r²SCAN run on Co3C in Pnma finished: vibrational Helmholtz energy A_vib at 50 K = 51 meV per atom, vibrational Helmholtz energy A_vib at 100 K = 50 meV per atom, vibrational Helmholtz energy A_vib at 200 K = 39 meV per atom, vibrational Helmholtz energy A_vib at 298 K = 19 meV per atom, vibrational Helmholtz energy A_vib at 600 K = -80 meV per atom, vibrational Helmholtz energy A_vib at 1000 K = -270 meV per atom